Simulation summary

We ran GGA-PBEsol on KTlCl2 (space group R3m) and found that its formation energy from the elements is -1.47 eV per atom.
When Hf3S2SeTe3 (space group Cm, #8) is calculated with TM (remark: doubtful: it includes the strain energy of another functional's geometry), the formation energy from the elements is -1.20 eV per atom.
When K4LiAg3Ti2S8 (space group P1, #1) is calculated with r²SCAN, the formation energy from the elements is -1.16 eV per atom.
We ran GGA-PBEsol on YAgIn5 (space group P4/mmm) and found that its formation energy from the elements is -0.26 eV per atom.
When InGaS3 (space group Cc, #9) is calculated with HSE, the formation energy from the elements is -0.70 eV per atom.
When PbAt2 (space group P63mc, #186) is calculated with rVV10, the formation energy from the elements is -0.69 eV per atom.
We ran rev-vdW-DF2 on ordered In0.25Ga0.75SbSeTe2 (space group Pm, #6) and found that its formation energy from the elements is -0.20 eV per atom.
When Ti4CoIr3Ge4 (space group Pm) is calculated with MS0 (remark: doubtful: it includes the strain energy of another functional's geometry), the formation energy from the elements is -0.78 eV per atom.
When Zr6CoIn2 (space group P-62m) is calculated with LDA (remark: doubtful: it includes the strain energy of another functional's geometry), the formation energy from the elements is -0.31 eV per atom.
We ran PET-MAD-S 1.6 (machine-learned potential) on Zr3Pd5 (space group P4/mmm, #123) and found that its formation energy from the elements is -0.76 eV per atom.
We ran HSE on a sheet of CaPb2Br6 (space group C2/m) (1 layer) (remark: doubtful: it includes the strain energy of another functional's geometry) and found that its formation energy from the elements is -1.46 eV per atom.
We ran LDA on Y3UBi4 (space group Pm-3m, #221) and found that its formation energy from the elements is -0.63 eV per atom.
When α2-Ti3Al is calculated with MS1 (remark: doubtful: it includes the strain energy of another functional's geometry), the formation energy from the elements is -0.28 eV per atom. Experimentally, it has a formation enthalpy of -23.5 kcal/mol, or -0.255 eV/atom (298 K).
We ran SevenNet-0 (machine-learned potential) on Sr4Ni3PdSe8 (space group C2/m, #12) (remark: doubtful: it relaxed to a cell whose proportions differ from the given one's by over 8%) and found that its formation energy from the elements is -1.10 eV per atom.
When BeZn2Te3 (space group Imm2, #44) is calculated with SevenNet-0 (machine-learned potential), the formation energy from the elements is -0.44 eV per atom.
We ran rev-vdW-DF2 on Hf6Te7Se5 (space group Pm, #6) and found that its formation energy from the elements is -1.02 eV per atom.
We ran LDA on CsMo3S3 (space group P63/m, #176) (remark: doubtful: it includes the strain energy of another functional's geometry) and found that its formation energy from the elements is -0.95 eV per atom.
When Pd6Cu5Ge (space group Cmmm, #65) is calculated with HSE (remark: doubtful: it includes the strain energy of another functional's geometry), the formation energy from the elements is -0.38 eV per atom.
When Zr2V3Pt (space group P63/mmc, #194) is calculated with r²SCAN+SOC (remark: doubtful: it includes the strain energy of another functional's geometry), the formation energy from the elements is -0.47 eV per atom.
When ordered Cs1.5Rb0.5GeCl3Br (space group Amm2, #38) is calculated with HSE, the formation energy from the elements is -1.54 eV per atom.
We ran r²SCAN+SOC on Hf2CN (space group P4/nmm, #129) (remark: doubtful: it includes the strain energy of another functional's geometry) and found that its formation energy from the elements is -1.57 eV per atom.
We ran OFR2 on Mg3YLu3Co2 (space group Pm, #6) (remark: doubtful: it includes the strain energy of another functional's geometry) and found that its formation energy from the elements is -0.14 eV per atom.
We ran GGA-PBEsol on a sheet of ZrSHCl (space group R3m) (1 layer) (remark: doubtful: it includes the strain energy of another functional's geometry) and found that its formation energy from the elements is -1.43 eV per atom.
When BaRh2In5 (space group Immm, #71) is calculated with OFR2 (remark: doubtful: it includes the strain energy of another functional's geometry), the formation energy from the elements is -0.48 eV per atom.